Simulation summary

SiOCH model surface of methylated a-SiO2 (2.8 Si-CH3/nm², 1.4 OH/nm²), reaction O-H* + SiH4 → O-SiH3* + H2, 10 Pa gas pressure, 1.45 nm² cell
functional: transition-state theory on rev-vdW-DF2//r2SCAN+rVV10
remark: not checked against measurements; one patch of a glass that a learned potential made; the slab may have a lower form
log10 of the desorption rate constant of the gaseous product in s⁻¹ at 250 °C: 12.3